* triclinic Au3IrOF4 in P-1, No. 2: DFT-r2SCAN magnetization M 0.00 Bohr magnetons per atom
* triclinic In23C40F37 in P-1, No. 2: r2SCAN+rVV10 magnetization M 0.00 Bohr magnetons per atom
* Li3NbTe4 in P-43m: DFT-r2SCAN magnetization M 0.00 Bohr magnetons per atom
* monoclinic antimony thiophosphate (SbPS4) in P2_1, No. 4: r2SCAN+rVV10 magnetization M 0.00 Bohr magnetons per atom
* monoclinic TaWO5 in P2_1/m, No. 11: r2SCAN+U (remark: the magnetic order is undecided) magnetization M 0.14 Bohr magnetons per atom
* GaSi2Sb in Pmn21: r2SCAN+rVV10 magnetization M 0.00 Bohr magnetons per atom
* Bi2IrVTe6 in P-1: r2SCAN+rVV10 magnetization M 0.00 Bohr magnetons per atom
* hexagonal CuGa2Si2 in P6_3/mmc, No. 194: DFT-r2SCAN magnetization M 0.00 Bohr magnetons per atom